## β-Si3N4(0001) (NH2: 6.0 nm⁻², NH: 6.0 nm⁻²), etch step (*N)2(*NH)Si(OCH3) + HCl(g) → (*N)2(*NH)SiCl + CH3OH(g) (HCl replacing OCH3), lateral cell size: 1.50 nm²
RPBE//r²SCAN+rVV10 results
remark: r2SCAN+rVV10 missed its lab check on barriers; a higher saddle may lie on the way; a proton is already shared or passed in the adsorbed state; the saddle may be that of another motion
E(TS) − E(adsorbed reactants): 1.94 eV